First-principles data

We ran r2SCAN on the Cu atom at the coherent Rh/Ru interface with Rh(111) ∥ Ru(0001) (Rh site, d = 3.3 Å from interface, 0.75 nm²/solute atom, surface cells 1:1, twist θ = 0°, ε(Ru) = -0.6% and -0.6%) (remark: not checked against measurements; an idealized interface, with no sites tried inside the Ru) and found that its segregation energy relative to a substitutional site in bulk Rh (negative = favorable segregation) is -0.06 eV.
We ran r2SCAN on tin at the Σ9 (221)[11̄0] symmetric tilt grain boundary in fcc rhodium (replacing the most tightly squeezed rhodium atom, one solute atom for every 0.87 nm²) (remark: this method missed its lab check) and found that its segregation energy relative to a substitutional site in bulk Rh (negative = favorable segregation) is 0.11 eV.
When Co at the Rh(111)/TaN(0001) coincidence interface with N-terminated WC-type TaN (solute on an Rh site 0.8 Å from the interface, one per 1.00 nm², 16:13 cell match, 13.9° rotation, TaN strain 1.5% and 1.5%) is calculated with r2SCAN (remark: not checked against measurements; an idealized interface, with no sites tried inside the TaN), the segregation energy relative to a substitutional site in bulk Rh (negative = favorable segregation) is -0.36 eV.
When Ru segregated to the coincidence interface between Rh(111) and TiN(001) (substitutional at the most loosely packed Rh site, 1.00 nm² per solute, 16:11 supercell matching, rotation 4.3°, in-plane strain in TiN of 2.4% and -0.8%) is calculated with r2SCAN (remark: not checked against measurements; an idealized interface, with no sites tried inside the TiN), the segregation energy relative to a substitutional site in bulk Rh (negative = favorable segregation) is 0.04 eV.